DFT results

r2SCAN gives TaRu7 in P-6m2 a cell volume per atom of 14.0 Å3/atom.